ordered In₀.₅Ga₀.₅As (R3m), neutral vacancy on the arsenic sublattice (V_As) (next to 1 Ga and 3 In), 32-atom cell, chemical potentials of the pure elements by PBE -> defect formation energy 2.08 eV
TiNbRu₄Al₂ (R3̄m), neutral antisite ruthenium on the niobium sublattice (Ru_Nb), 32-atom cell, chemical potentials of the pure elements by MACE-MPA-0 (machine-learned potential) -> defect formation energy 1.95 eV
Y₂PdNiBi₂ (R3m), neutral vacancy on the bismuth sublattice (V_Bi) (4-fold site), 24-atom cell, chemical potentials of the pure elements by LAK (remark: doubtful: it includes the strain energy of another functional's geometry) -> defect formation energy 2.97 eV
MgSiO₃ (C2/m), neutral vacancy on the oxygen sublattice (V_O) (next to 3 Si), 30-atom cell, chemical potentials of the pure elements by SevenNet-0 (machine-learned potential) -> defect formation energy 6.90 eV
SrTiGeO₅ (P2₁/c), neutral vacancy on the oxygen sublattice (V_O) (site 4 of 5), 32-atom cell, chemical potentials of the pure elements by r2SCAN (remark: doubtful: it includes the strain energy of another functional's geometry) -> defect formation energy 5.93 eV
ThSc₃As₄ (Pm3̄m), neutral vacancy on the scandium sublattice (V_Sc), 32-atom cell, chemical potentials of the pure elements by r²SCAN+rVV10 -> defect formation energy 4.16 eV
Ge₃C₂S₂ (P3), neutral vacancy on the germanium sublattice (V_Ge) (3-fold site), 28-atom cell, chemical potentials of the pure elements by r²SCAN+D3(BJ) (remark: doubtful: it includes the strain energy of another functional's geometry) -> defect formation energy 1.85 eV
ordered Si₀.₁₂₅Ge₀.₈₇₅ (Cm), neutral vacancy on the silicon sublattice (V_Si), 32-atom supercell, Si-rich conditions by PET-MAD-S 1.6 (machine-learned potential) -> defect formation energy 2.51 eV
rock-salt HfN (Fm-3m), neutral C interstitial, 32-atom cell, Hf-rich by PET-OMAD-S (machine-learned potential) -> defect formation energy 4.50 eV
Rb₃AuO₂ (R3̄c), neutral vacancy on the rubidium sublattice (V_Rb), 24-atom cell, chemical potentials of the pure elements by PBEsol+D3(BJ) (remark: doubtful: it includes the strain energy of another functional's geometry) -> defect formation energy 2.40 eV
ordered Sc₀.₇₅In₀.₂₅N (Cmmm), neutral vacancy on the scandium sublattice (V_Sc) (site 1 of 2), 32-atom cell, chemical potentials of the pure elements by LDA (remark: doubtful: it includes the strain energy of another functional's geometry) -> defect formation energy 9.82 eV
diamond cubic Si (Fd-3m), neutral Cu interstitial, 54-atom cell, from the pure elements by WC (remark: doubtful: it includes the strain energy of another functional's geometry) -> defect formation energy 1.37 eV